Computed values

Calculations on YScAl2N4 (Pmmm) with PBE+D2 (remark: doubtful: the cell and its end members may not have kept one structure) yield an alloy formation enthalpy from the Pmmm parent compounds YSc3N4 and YAl3N4 of 143.0 meV per atom.